Compound  Space group  Theory  Remark  Formation energy [eV per atom]
PdPt2Pb2  R-3m  r2SCAN  -  -0.20
tetragonal ScTiZr6Cu4  I4mm  PBEsol  -  -0.13
Li2YSbTeSe3  Pm  r2SCAN  -  -1.23
orthorhombic Rb2K3NaO2Te  Pmm2  r2SCAN+D4  doubtful: it includes the strain energy of another functional's geometry  -1.16
monoclinic La3FeNiAu2  Cm  HSE06  not the ground state; doubtful  -0.49
tetragonal ordered Ge0.75Si0.25  P-4m2  optPBE-vdW  -  0.02
tetragonal Pt4CuAl3  P4/mmm  r2SCAN+rVV10  doubtful: it includes the strain energy of another functional's geometry  -0.87
tetragonal TiIrAl5  P4/mmm  PET-OMat-S (machine-learned potential)  -  -0.55
V7W  I4/mmm  PET-OMat-S (machine-learned potential)  -  -0.02
monoclinic AuAs3O8  C2/m  r2SCAN+rVV10  -  -1.02
tetragonal Ca2CuN2  I4/mmm  r2SCAN  -  -0.70
orthorhombic K2PbBiSb  Ima2  r2SCAN  -  -0.34
V3Ag  Cmmm  PBEsol  -  0.13
tetragonal NiAg4Al5  P4/mmm  LDA  doubtful: it includes the strain energy of another functional's geometry  -0.18
orthorhombic TaMo  Imma  r2SCAN+SOC  -  -0.20
monoclinic Cu2GeO2  C2/c  HSE06  doubtful: it includes the strain energy of another functional's geometry  -0.74
Ti3TaNb2W3Al3  Cmm2  PET-OMAD-S (machine-learned potential)  -  -0.22
hexagonal SrPdSb  P-6m2  rev-vdW-DF2  -  -0.86
K2Na2SeTe  P4mm  LAK  -  -1.21
BeCd3S4  P-43m  SevenNet-0 (machine-learned potential)  -  -0.69
tetragonal ZrPt8  I4/mmm  HSE06  -  -0.61
rhombohedral Ca2Rh3Zn  R-3m  PET-MAD-S 1.6 (machine-learned potential)  -  -0.53
monoclinic silver plumbite  C2/c  PBEsol  -  -0.53
orthorhombic ZrMn2B4  Imm2  WC  doubtful: it includes the strain energy of another functional's geometry  -0.41
tetragonal Ba2H2BrI  P4mm  r2SCAN  -  -1.62
TaSi5C6  P3m1  HSE06  doubtful: it includes the strain energy of another functional's geometry  -0.15
rhombohedral CaNiCu2  R3m  RPA@r2SCAN  -  -0.05
tetragonal IrNiCu4  P4/mmm  PBEsol  -  0.10
tetragonal Ba2Ca2Sb2O  I4/mmm  PBEsol  -  -1.70
tetragonal ordered Ti2CoAl1.5Ga1.5  I4/mmm  r2SCAN+rVV10  -  -0.46
cubic IrAg3  Pm-3m  WC  -  0.41
Cu2MnGeS2Te2  Fmm2  r2SCAN  -  -0.38